Simulation summary

Formula & Symmetry & Functional & Result \\
\hline
Ga$_{5}$Cr$_{7}$O$_{17}$ & No. 63 & r²SCAN+U & bulk modulus 137 GPa \\
KBa3Ir6O19 & R3 & DFT (r2SCAN) & D$_{calc}$ 7.56 g/cm³; formation energy with respect to competing phases 13 meV/atom; cohesive energy 5.01 eV atom⁻¹; total density of states (TDOS) at E$_{F}$ 0.22 per eV per atom \\